| Crystal | System | Method | Remark | ¹⁷O C_Q [MHz] |
|---|---|---|---|---|
| InGaZnO4 (amorphous, quench rate = 270 K/ps) | O atom (bonded to 1 In and 3 Ga at 1.92 to 2.54 Å), pristine structure from quench run 4 | HSE06 on r2SCAN geometries | such values missed their lab check; a learned potential made the glass | 2.45 |